First-principles data

BaSrAg4Si2S8 (P222, No. 16) by r2SCAN+rVV10 -> ρ 4.55 g/cm³, energy above the convex hull of competing phases 0 meV atom⁻¹, cohesion energy 4.23 eV/atom
Mg2RhBeB5(0 4 1) (Pbam, No. 55) by DFT-r2SCAN -> surface formation energy 1.55 J/m2
Zr2TaRe3(0001) (R-3m, No. 166) by DFT-r2SCAN -> work function Φ 2.90 eV
GeO2 (C2/c) by DFT-r2SCAN -> shear modulus μ 27 GPa, Young's modulus (Y) 63 GPa [experimental value: GeO2 (amorphous): shear modulus 18.7 GPa (glass, listed for glass transition range); GeO2 (amorphous, vitreous): Young's modulus 43.3 GPa (298 K)]
Be4TeS3 (Pmn21, No. 31) by DFT-HSE06 -> calculated E_g 3.87 eV
AlSF (P3m1, No. 156) by DFT-r2SCAN -> ρ 2.22 g/cm³, cohesion energy 4.70 eV/atom
Cu6SbAs (I213, No. 199) by DFT-r2SCAN -> bulk modulus K 98 GPa
Ac2Al9 (I4/mmm, No. 139) by DFT-r2SCAN -> current spin polarisation (positive for majority spin) 0.00 %, lowest plasma frequency ω_p along any direction 1.94 eV, maximum plasma frequency over all directions 4.59 eV, resistivity × mean free path (ρλ) 20.4 10⁻¹⁶ Ω m², ρλ along the best axis 15.2 10⁻¹⁶ Ω m², resistivity–mean free path product along the least favorable axis 64.4 10⁻¹⁶ Ω m²
RbZr6O12 (R-3, No. 148) by DFT-r2SCAN -> area-weighted mean surface energy from the Wulff construction 0.89 J/m2, Wulff area fraction of the main facet family 29 %, particle flatness (Wulff model) 1, elongation ratio of the Wulff shape 1.02, equilibrium morphology sphericity 0.94, formation energy ΔE_f for a 5 nm crystallite -3.295 eV/atom
Na2CdGeO4 (Pc, No. 7) by DFT-r2SCAN -> ΔE_f -1.77 eV/atom
Mg3Ga2SnO8 (P2/m) by DFT-HSE06 -> average volume per atom 11.1 Å^3/atom
Ge17P6Te3 (R-3c, No. 167) by r2SCAN+rVV10 -> total magnetic moment per atom 0.00 μ_B/atom
LaRu2P2 (P21/m, No. 11) by DFT-r2SCAN -> average volume per atom 19.2 Å^3/atom
CaBi2O4 (C2/c, No. 15) by DFT-HSE06 -> average volume per atom 18.2 Å^3/atom
Cs3Al11O18 (P-3m1) by DFT-r2SCAN -> calculated E_g 4.54 eV
Mg9In2O12 (P-3m1) by DFT-r2SCAN -> bulk modulus K 158 GPa
BSCl (P3m1, No. 156) by DFT-HSE06 -> calculated direct gap E_g^dir 4.60 eV
SrCaBN2I (R3m, No. 160) by DFT-r2SCAN -> ρ 3.73 g/cm³, cohesion energy 4.96 eV/atom
Sr3Ga2SnGe3O14 (P321), (12-31) surface by DFT-r2SCAN (remark: may be polar) -> surface formation energy 1.30 J/m2
Y5Pt2In4 (Pbam), (401) surface by DFT-r2SCAN -> surface formation energy 1.17 J/m2
CuPd(HCO3)(NO3)3 (P21, No. 4) by r2SCAN+U+rVV10 -> ρ 2.98 g/cm³, energy above the convex hull of competing phases 40 meV atom⁻¹
Ga2Nb5N4 (P-6m2, No. 187), nonmagnetic calculation by DFT-r2SCAN -> ΔE_f -0.99 eV/atom
Cu2ZnSiO4 (Pc, No. 7) by r2SCANh -> ΔE_f -1.66 eV/atom
Rb3Li2ZnAsTe2 (Pmmn, No. 59) by HSE06+D3 -> average volume per atom 27.5 Å^3/atom
TlVO3 (Pbcm) by r2SCAN+U+rVV10 -> total magnetic moment per atom 0.00 μ_B/atom
rutile HfO2 by DFT-r2SCAN -> calculated direct gap E_g^dir 4.51 eV [experimental value: HfO2 (phase not stated): smallest direct gap 5.9 eV]
MgIn2HfSe4 (P2/m) by DFT-HSE06 -> calculated E_g 0.23 eV
Ca3ScAlSiS8 (Pc, No. 7) by DFT-r2SCAN -> ρ 2.36 g/cm³, energy above the convex hull of competing phases 0 meV atom⁻¹, cohesion energy 4.88 eV/atom
SrIr4In2Ge4 (I-42m, No. 121) by DFT-HSE06 -> ΔE_f -0.61 eV/atom
BaYSnP3 (Cmcm) by DFT-r2SCAN -> ΔE_f -1.03 eV/atom
La3Cu4Sn4(1 1 0) (Immm, No. 71) by RPBE -> ΔE_H (RPBE) -0.14 eV
FeMoN2 (P63mc, No. 186) by DFT-r2SCAN -> total magnetic moment per atom 0.00 μ_B/atom